Within r2SCAN on r2SCAN+rVV10 geometries, a C atom (in a molecule with no bond to the surface; bonded to H, 2 C and Ir; C-C 1.43 to 1.52 Å, C-Ir 2.12 Å; one of 4 alike) of intact adsorbed (1,5-cyclooctadiene)(ethylcyclopentadienyl)iridium on hydroxylated α-cristobalite SiO2(101) (single silanols, 4.9 OH/nm²) (coverage 0.61 per nm²) is found to have an atoms-in-molecules (AIM) charge on C in the ground state of -0.07 e, a q_Bader(C) with the core hole (hole charge included) of -1.12 e, an adsorbate's uptake of Bader electrons in response to core ionisation (overstates the charge transfer) of 0.06 and a spread of the C 1s initial-state shifts across like atoms (highest minus lowest) of 0.15 eV.
Within r2SCAN on r2SCAN+rVV10 geometries, a C atom (in C4H10AlO; bonded to 3 H and C; one of 2 alike) of the adsorbed product of the step AlMe2(OiPr) → AlMe(OiPr)* + Me* on clean (0001) surface of β-Si3N4 (coverage 0.67 per nm²) (remark: the surface is metastable, as it has a lower form; the product may have lower forms) is found to have an atoms-in-molecules (AIM) charge on C in the ground state of 0.09 e, a q_Bader(C) with the core hole (hole charge included) of -1.10 e, an adsorbate's uptake of Bader electrons in response to core ionisation (overstates the charge transfer) of 0.12 and a spread of the C 1s initial-state shifts across like atoms (highest minus lowest) of 0.11 eV.
Within r2SCAN on r2SCAN+rVV10 geometries, a C atom (bonded to 2 H, C and Zn; C-C 1.53 Å, C-Zn 1.92 Å) of intact adsorbed ZnEt2 on fluorinated monoclinic HfO2(-111), with 18.3 F per nm² (coverage 0.76 per nm²) (remark: the surface is metastable, as it has a lower form; a bond of the surface opens) is found to have an atoms-in-molecules (AIM) charge on C in the ground state of -0.31 e, a q_Bader(C) with the core hole (hole charge included) of -1.14 e and an adsorbate's uptake of Bader electrons in response to core ionisation (overstates the charge transfer) of 0.08.